Computed values

crystal & space group & method & volume [Å³ per atom] \\
\hline
monoclinic ordered Sn₀.₅Si₀.₂₅Ge₀.₂₅O₂ & C2 & MACE-MPA-0 (machine-learned potential) & 18.2 \\
monoclinic GaInAlTe₃ & C2/m & PET-OMat-S (machine-learned potential) & 27.8 \\
monoclinic Pd₅Ni₃Se₈ & C2/m & SevenNet-l3i5 (machine-learned potential) & 17.8 \\
tetragonal Fe₃Mn & I4/mmm & MEAM (force field) & 11.9 \\